DFT results

| Crystal | System | Functional | Remark | Result |
|---|---|---|---|---|
| a-Si3N4 with 4.3 NH2/nm² and 4.3 NH/nm² | etch step (*N)3Si(OH) + H2O(g) → (*N)2Si(OH)2 + *NH (H2O breaking the Si-N back bond, with a neighbouring group of the surface as the proton's relay), central Si with r(Si–O) = 1.65 Å and r(Si–N) = 1.74, 1.75, 1.77 Å before reaction, scissile bond 1.75 Å, A_cell = 1.16 nm² | r²SCAN+rVV10 | this method missed its lab check on barriers; its edge-sharing tetrahedra may be unusually reactive; one patch of a glass that a learned potential made; one site of one small amorphous model; the surface is metastable, as it has a lower form | reaction barrier measured from the adsorbed initial state 2.18 eV; transition-state energy minus the sum of the isolated reactant energies 1.57 eV; back-reaction barrier 2.29 eV |
| H-covered Si0.5Ge0.5(001)-2×1, strained to the lattice of Si (−2.0%) | reaction Si2H6(g) + H* → SiH3* + SiH4(g) (exchange with a surface group; the molecule's Si atom gives one of its own H atoms to the leaving group, and takes the surface's) at a surface Si atom, 2.36 nm² cell | rev-vdW-DF2//r²SCAN+rVV10 | not checked against measurements; one random arrangement of the alloy | activation energy with respect to the adsorbed reactant 1.74 eV; ΔE‡ measured from the infinitely separated reactants 1.39 eV; reverse barrier from the adsorbed products 1.86 eV; E_a,overall incl. desorption (largest energy increase from any state to a later one) 1.74 eV |
| Ru(0001)-(2×2)-O surface (0.25 ML, hcp sites) | reaction Ru(dmbd)(CO)3 → Ru(dmbd)(CO)2* + CO* (dissociative adsorption; dmbd = 2,3-dimethylbutadiene), 1.01 nm² surface cell | rev-vdW-DF2//r²SCAN+rVV10 | r2SCAN+rVV10 missed its lab check on barriers | activation energy with respect to the adsorbed reactant 0.65 eV; ΔE‡ measured from the infinitely separated reactants -2.45 eV; reverse barrier height E_b,rev 0.60 eV |
| otherwise H-terminated Si(001)-(2×1) | reaction H2S(g) → SH* + H* (dissociative adsorption) at the two atoms of one dimer (bare Si and bare Si), 2.36 nm² surface cell | HSE06-D3(BJ)//r²SCAN+rVV10 with a CCSD(T) cluster correction | r2SCAN+rVV10 missed its lab check on barriers | activation energy with respect to the adsorbed reactant 0.16 eV; ΔE‡ measured from the infinitely separated reactants -0.49 eV; activation energy of the reverse reaction starting from an intermediate 2.22 eV |
| bare β-Ga2O3(010) | reaction HfCl4 → HfCl3* + Cl* (dissociative adsorption), 1.37 nm² cell | ωB97M-V//r²SCAN+rVV10 | r2SCAN+rVV10 missed its lab check on barriers | activation energy with respect to the adsorbed reactant 0.18 eV; ΔE‡ measured from the infinitely separated reactants -3.83 eV; reverse barrier height E_b,rev 0.36 eV |
| OH-terminated α-cristobalite SiO2(101), 4.9 single SiOH/nm² | reaction O-SiH(NMe2)2* + H → O-Si(NMe2)2* + H2 (hydrogen abstraction by a radical; following O-H* + SiH(NMe2)3 → O-SiH(NMe2)2* + HNMe2; the grafted Si is bonded to one O of the surface), 1.63 nm² surface cell | r²SCAN+rVV10 | not checked against measurements | activation energy with respect to the adsorbed reactant 0.01 eV; ΔE‡ measured from the infinitely separated reactants -0.04 eV; reverse barrier from the adsorbed products 0.55 eV; E_a,overall incl. desorption (largest energy increase from any state to a later one) 0.04 eV |
| Ta2O5 glass | reaction Ta-O + H2O → Ta-OH + H-O of one molecule with one Ta-O bond, breaking one 2.06 Å bond, chosen for its low saddle-point energy, between an attacked Ta with 5 O ligands and a leaving O linking 2 Ta at an angle of 139° | PBE0-D3(BJ) on r²SCAN+rVV10 geometries | barely checked against measurements; a learned potential made the glass; other bonds change too; probably about 0.2 eV too low, to judge by coupled cluster on molecules; the search is unsure in glasses with a metal; includes the molecule's move from another atom, where it may react more easily; the attacked bond doesn't fully break | E_TS − E(lowest state of the molecule beside the bond) 0.43 eV |
| 2×2 Ga adatom structure of clean GaN(000-1) | reaction CH4(g) → CH3* + H* (dissociative adsorption; CH3 goes to the Ga adatom and H to the N rest atom) at an adatom and the nearest rest atom (bare Ga and bare N), 1.05 nm² surface cell | HSE06-D3(BJ)//r²SCAN+rVV10 | r2SCAN+rVV10 missed its lab check on barriers | activation energy with respect to the adsorbed reactant 0.98 eV; ΔE‡ measured from the infinitely separated reactants 0.74 eV; reverse barrier height E_b,rev 3.50 eV; ΔE‡_overall, largest rise from any state to a subsequent one 0.98 eV |
| hydroxylated monoclinic HfO2(-111), with 2.3 terminal OH and 2.3 bridging OH per nm² | reaction O-H* + MoO2Cl2 → O-MoO2Cl* + HCl (first ligand exchange), 1.31 nm² cell | rev-vdW-DF2//r²SCAN+rVV10 | r2SCAN+rVV10 missed its lab check on barriers; the saddle covers only part of the step | activation energy with respect to the adsorbed reactant 0.60 eV; ΔE‡ measured from the infinitely separated reactants -1.22 eV; activation energy of the reverse reaction starting from an intermediate 0.61 eV; E_a,overall incl. desorption (largest energy increase from any state to a later one) 0.70 eV |
| AlN(0001) fully covered by NH2 and NH3 in a 3:1 ratio, one per top Al site | reaction N-H* + MoO2(acac)2 → N-MoO2(acac)* + Hacac (MoO2(acac)2 = bis(acetylacetonato)dioxomolybdenum), 1.00 nm² supercell | r²SCAN+rVV10 | this method missed its lab check on barriers; a higher saddle may lie on the way; an unconfirmed saddle; crowded by its periodic images; the polar slab has an unscreened field | energy barrier with respect to the adsorbed state 1.93 eV |
| monolayer h-BN | etch step ClF3(g) → ClF2 (near the surface, with no covalent bond to it) + F (on 1 B), where the ClF2 is held as an anion (ClF3 breaking its Cl-F bond), 1.35 nm² surface cell | rev-vdW-DF2//r²SCAN+rVV10 | not checked against measurements; a spin crossing wasn't calculated; its electronic state is in doubt | reaction barrier measured from the adsorbed initial state 0.56 eV; transition-state energy minus the sum of the isolated reactant energies 0.12 eV; back-reaction barrier 0.37 eV; effective activation energy E_a,eff (greatest rise from any state to any later state) 0.56 eV |
| hydroxylated wurtzite ZnO(0001), with 5.6 bridging OH per nm² | reaction O-H* + SnI4 → O-SnI3* + HI (first ligand exchange), 1.08 nm² cell | RPBE//r²SCAN+rVV10 | r2SCAN+rVV10 missed its lab check on barriers; the polar slab has an unscreened field | activation energy referenced to an intermediate 1.77 eV; ΔE‡ measured from the infinitely separated reactants 0.68 eV; activation energy of the reverse reaction starting from an intermediate 0.61 eV; E_a,overall incl. desorption (largest energy increase from any state to a later one) 1.77 eV |
| otherwise H-terminated 4H-SiC(000-1) with bilayer steps | reaction CH3* → CH2* + H* (decomposition of an adsorbed fragment; the group's H moves to a surface Si atom that is two bonds from its site) at two neighbouring atoms of a step's edge (Si-CH3 and bare Si), 2.62 nm² surface cell | rev-vdW-DF2//r²SCAN+rVV10 | r2SCAN+rVV10 missed its lab check on barriers | activation barrier 1.34 eV; reverse barrier height E_b,rev 0.76 eV |
| (010)-oriented YF3 surface | ligand transfer F* + AlCl(CH3)2 → CH3* + AlFCl(CH3), which hands CH3 to a top Y atom (originally bonded to 8 F), 1.66 nm² surface cell | r²SCAN+rVV10 | this method missed its lab check on barriers; a higher saddle may lie on the way; a lower path may exist | reaction barrier with respect to the adsorbed reactant 1.46 eV; relative energy of the transition state, with the separated reactants as zero -0.13 eV; reverse barrier from the adsorbed products 1.11 eV; E_a,overall (largest rise from any state to a later one, incl. desorption) 2.54 eV |
| bare Mo(110) | reaction N2H4 → NHNH2* + H* (dissociative adsorption), 1.12 nm² cell | r²SCAN+rVV10 | this method missed its lab check on barriers | activation energy with respect to the adsorbed reactant 0.60 eV; ΔE‡ measured from the infinitely separated reactants -1.29 eV; reverse barrier height E_b,rev 1.92 eV |
| clean (010) surface of orthorhombic NiSi (Pnma setting with b < a and b < c) | etch step HCl(g) → Cl (on 2 Ni) + H (on 1 Si) (HCl breaking its H-Cl bond), 1.13 nm² surface cell | rev-vdW-DF2//r²SCAN+rVV10 | not checked against measurements; the surface is metastable, as it has a lower form | reaction barrier with respect to the adsorbed reactant 0.00 eV; relative energy of the transition state, with the separated reactants as zero -0.32 eV; transition-state energy relative to the final state, E_TS − E_FS 1.06 eV; max_(i<j) (E_j − E_i) along the reaction path 0.00 eV |
| otherwise H-terminated Ge(001)-(2×1) | reaction Si4H10(g) → Si2H5* + Si2H5* (dissociative adsorption) at the two atoms of one dimer (bare Ge and bare Ge), 2.56 nm² surface cell | rev-vdW-DF2//r²SCAN+rVV10 | r2SCAN+rVV10 missed its lab check on barriers | activation energy with respect to the adsorbed reactant 0.38 eV; ΔE‡ measured from the infinitely separated reactants -0.23 eV; reverse barrier height E_b,rev 1.73 eV; ΔE‡_overall, largest rise from any state to a subsequent one 0.38 eV |
| a-Al2O3 slab with 7.2 surface OH per nm² | reaction SiMe3(NMe2) → SiMe3* + NMe2* (SiMe3(NMe2) = (dimethylamino)trimethylsilane), 1.11 nm² supercell | rev-vdW-DF2//r²SCAN+rVV10 | r2SCAN+rVV10 missed its lab check on barriers; one patch of a glass that a learned potential made; the slab has a lower form | energy barrier with respect to the adsorbed state 1.33 eV; transition-state level, with the zero of energy at the separated reactants 0.29 eV |
| bare W(110) | reaction SiMe2(nOct)(NMe2) → SiC11H26N* + CH3* (SiMe2(nOct)(NMe2) = (dimethylamino)dimethyl(octyl)silane), 1.48 nm² cell | RPBE//r²SCAN+rVV10 | r2SCAN+rVV10 missed its lab check on barriers; crowded by its periodic images | energy barrier with respect to the adsorbed state 1.02 eV; transition-state level, with the zero of energy at the separated reactants 1.95 eV |
| bare monoclinic ZrO2(-111) | etch step *Zr + *OH + HBr(g) → *Zr-Br + H2O(g) (HBr turning OH into H2O; once the site has reacted with 1 HBr), 1.33 nm² cell | ωB97M-V//r²SCAN+rVV10 | not checked against measurements | reaction barrier with respect to the adsorbed reactant 0.14 eV; relative energy of the transition state, with the separated reactants as zero -0.31 eV; reverse barrier from the adsorbed products 0.49 eV; E_a,overall (largest rise from any state to a later one, incl. desorption) 0.47 eV |
| clean GaAs(001) β2(2×4) | reaction Al(CH3)3(g) → Al(CH3)2* + CH3* (dissociative adsorption) at the two atoms of one dimer (bare As and bare As), at a top dimer, A_cell = 2.55 nm² | rev-vdW-DF2//r²SCAN+rVV10 | r2SCAN+rVV10 missed its lab check on barriers; a higher saddle may lie on the way | activation energy with respect to the adsorbed reactant 1.62 eV; ΔE‡ measured from the infinitely separated reactants 0.76 eV; reverse barrier height E_b,rev 1.78 eV |
| bare TiN(100) | reaction HfCpCl3 → Hf(C5H5)Cl2* + Cl* (HfCpCl3 = trichloro(cyclopentadienyl)hafnium), 1.16 nm² cell | r²SCAN+rVV10 | this method missed its lab check on barriers | energy barrier with respect to the adsorbed state 0.52 eV; transition-state level, with the zero of energy at the separated reactants -2.12 eV |
| amorphous Si2N2O (1.7 NH2/nm², 3.4 OH/nm², 3.4 NH/nm²) | reaction MoF6 → MoF5* + F* (opening one of the surface's Si-N bonds), 1.18 nm² supercell | r²SCAN+rVV10 | this method missed its lab check on barriers; a higher saddle may lie on the way; includes a surface proton's move; its edge-sharing tetrahedra may be unusually reactive; one patch of a glass that a learned potential made; the slab has a lower form | energy barrier with respect to the adsorbed state 1.54 eV |
| Cu(111) (clean surface) | reaction toluidine → C7H8N* + H* (by N-H scission; toluidine = p-toluidine), 0.88 nm² supercell | rev-vdW-DF2//r²SCAN+rVV10 | r2SCAN+rVV10 missed its lab check on barriers | energy barrier with respect to the adsorbed state 1.50 eV; transition-state level, with the zero of energy at the separated reactants 0.51 eV |
| amorphous hydrogenated silicon with 10 at.% hydrogen content (simulated as H12Si108) | reaction Si-H + H2O → Si-OH + H2 of one molecule with one Si-H bond, at one 1.5 Å bond picked as typical, with the attacked Si bonded to 2 H and 2 Si, and the leaving H to 1 Si | PBE0-D3(BJ) on r²SCAN+rVV10 geometries | barely checked against measurements; a learned potential made the glass; probably about 0.2 eV too low, to judge by coupled cluster on molecules | E_TS − E(lowest state of the molecule beside the bond) 1.39 eV |
| a-TiO2 slab with 4.1 surface OH per nm² | reaction Ru(PhEt)(Et-chd) → Ru(PhEt)* + Et-chd (Ru(PhEt)(Et-chd) = (1-ethyl-1,4-cyclohexadiene)(ethylbenzene)ruthenium), 1.46 nm² supercell | r²SCAN+rVV10 | this method missed its lab check on barriers; a higher saddle may lie on the way; a lower path may exist; crowded by its periodic images; its electronic state is in doubt; may be too low, as electrons probably enter the slab's coarsely sampled conduction band; one patch of a glass that a learned potential made | energy barrier with respect to the adsorbed state 1.24 eV |
| Au(111) with 0.9 Br/nm² on the terrace | etch step *AuBr + *Br → AuBr2(g) (the Au is an adatom, and takes Br from the terrace), 1.16 nm² surface cell | RPBE//r²SCAN+rVV10 | not checked against measurements; a higher saddle may lie on the way | activation barrier 0.02 eV; reverse barrier from the adsorbed products 0.61 eV |